First-principles data

## diamond cubic Si [Fd-3m], Ti on Si's site
HSE results
distance from the Ti atom to its nearest neighbour, Si (charge -1): 2.44 Å
displacement of the Ti atom from the lattice site (charge -1): 0.20 Å